{"formula": "orthorhombic Cu₅Pd₆Ta", "sg": "No. 47", "xc": "r2SCAN", "E_f [eV per atom]": -0.24}